DFT results

adsorbate-free cubic-phase TaN(100) with structural distortion, surface Ta atom (bonded to 5 N, and to O of the adsorbate; 0.6 Å below the adsorbate-free surface's top heavy atom; one of 2 alike) beside reacted EtCOOH (split into C3H5O2 (on Ta) and H (on Ta)), θ = 0.65 nm⁻² by PBEsol ΔSCF on r2SCAN+rVV10 geometries (remark: its lab check passed, but had no case like this; the thin slab distorts; the surface is metastable, as it has a lower form; the slab is probably too thin, so it may be 0.4 eV off; its calibration, in a metal, may not carry over; other products may be lower) → Fermi-referenced Ta 4f7/2 XPS binding energy calibrated to a single measured peak 23.76 eV